Computed values

* cubic Li4YLu3Pt4Ge4 (P-43m, #215): DFT-PBEsol ΔH_f -0.86 eV per atom
* (10-10) rhombohedral PdNiCu2 surface (R-3m, #166), slab thickness = 5.2 Å: DFT-PBEsol γ_surf 2.01 J/m2
* (10-10) trigonal Mg4Rh2Ag3 surface (P-3m1, #164), slab thickness = 7.7 Å: DFT-r2SCAN mean nearest-neighbor separation 2.640 Å, slab thickness between the outermost nuclei 6.679 Å, min. internuclear distance 2.542 Å
* monoclinic LiCa2Y3S6 (C2/m, #12): r2SCAN+SOC ΔH_f -2.31 eV per atom
* (100) tetragonal Ti4MoN4 surface (I4/m, #87), slab thickness = 6.6 Å: PET-MAD-S 1.6 (machine-learned potential) γ_surf 2.55 J/m2
* tetragonal SrNi4SbAs2 (P4/mmm, #123), neutral O at an interstitial site (O_i), supercell size: 32 atoms: r2SCAN+rVV10 average DOS within approximately ±0.4 eV of the Fermi level 0.671 states/eV per atom
* hexagonal MgScAu2 (P63/mmc, #194), neutral Mg-on-Sc antisite defect (Mg_Sc), supercell size: 32 atoms: v2-sregTM average DOS within approximately ±0.4 eV of the Fermi level 0.546 states/eV per atom
* MoRuGe, (11-20) film, about 8 Å thick (on the ordered crystal's own axes): DFT-PBEsol E_vac − E_F 4.75 eV
* SrPb2F6 (Immm), (001) surface, 18.6 Å film: DFT (LDA) ionisation energy 6.56 eV
* Td-WTe2, two-dimensional (2D) nanosheet, 2-layer stack: r2SCAN+rVV10 average DOS within approximately ±0.2 eV of the Fermi level 0.147 states/eV per atom
* monoclinic AgCuGa2Se2Te2 (C2, #5), Zn on the Ga site (Zn_Ga) (site 1 of 2), x_Zn = 10%: DFT-HSE06 calculated maximum gap around the Fermi energy 1.099 eV, calculated electronic gap between occupied and empty levels 0.000 eV
* Cs2WOBr5 (I4mm): DFT-r2SCAN (remark: doubtful: the average over energy may be far from the value at the Fermi level itself, and can even change the other way) average DOS within approximately ±0.4 eV of the Fermi level 0.286 states/eV per atom
* LaPdAuIn (R3m): DFT-PBEsol average DOS within approximately ±0.4 eV of the Fermi level 0.559 states/eV per atom
* (100) monoclinic SrPt2SnAs surface (P21/m, #11), slab thickness = 9.1 Å: DFT-r2SCAN E_vac − E_F 3.98 eV
* (001) monoclinic CsTiTe2 surface (C2/c, #15), slab thickness = 5.9 Å: DFT-PBEsol ionisation energy 3.83 eV
* (110) monoclinic CsPdBr3 surface (C2/c, #15), slab thickness = 12.7 Å: DFT-r2SCAN ionisation energy 5.32 eV
* monoclinic HfZrSe3Te (C2/m, #12), two-dimensional (2D) nanosheet, 2-layer stack: r2SCAN+D3(BJ) (remark: doubtful: the cells may differ in a second way, such as a distortion that only some of them made, so their differences needn't come from the stated change) calculated band-gap energy 0.33 eV
* (010) orthorhombic BaIr2Sn2 surface (Fddd, #70), slab thickness = 5.8 Å: DFT-r2SCAN average DOS within approximately ±0.2 eV of the Fermi level 0.616 states/eV per atom
* BeAg2SiS4 (I-4), In substituting for Si, 1 in 5: DFT-HSE06 calculated maximum gap around the Fermi energy 3.132 eV, calculated electronic gap between occupied and empty levels 0.000 eV
* tetragonal Li2BaSiTe4 (I-42m, #121), neutral Li-on-Si antisite defect (Li_Si), supercell size: 32 atoms: DFT-HSE06 (remark: doubtful: the moment doesn't fit the electron count, so bands are partly filled on this k-mesh) calculated maximum gap around the Fermi energy 1.343 eV, calculated electronic gap between occupied and empty levels 0.000 eV, total spin magnetic moment of the cell 2.75 μ_B, largest atomic spin magnetic moment 0.310 μ_B
* trigonal SrAlSi2 (P-3m1, #164), neutral H at an interstitial site (H_i), relative to the pure elements, supercell of 32 atoms: DFT (LDA) (remark: doubtful: it includes the strain energy of another functional's geometry) defect formation enthalpy ΔH_f -0.14 eV
* (010) monoclinic Ba2GeO2Te2 surface (P21/m, #11), slab thickness = 15.9 Å: DFT-r2SCAN calculated band-gap energy 1.64 eV
* Cd5STe4 (I-4m2), neutral Te interstitial, 30-atom cell, from the pure elements: DFT-HSE06 (remark: doubtful: it includes the strain energy of another functional's geometry) defect formation enthalpy ΔH_f 1.90 eV
* KCuO2, (100) thin film, thickness ≈ 9 Å, Cs substituted for the outermost K: HISS calculated lowest direct band-gap energy E_dir 3.825 eV